Calculated properties

MnP, (100)-oriented film, ca. 8 Å thick, outermost phosphorus exchanged for boron
functional: DFT-LDA
net magnetization: 0.8 μ_B/atom

Fe3Ge, (111) film, about 8 Å thick, with Os for the outermost Fe
functional: DFT (PBE)
net magnetization: 0.9 μ_B/atom

Cu3Au-type PtNi3
functional: DFT (PBEsol)
net magnetization: 0.6 μ_B/atom
experiment: saturation moment per atom 0.415 μB (Cu3Au type, 0 K, ordered state)

(100) tetragonal VTiO4 surface (space group P-421m, No. 113), t_film = 4.6 Å
functional: DFT (r2SCAN)
net magnetization: 0.2 μ_B/atom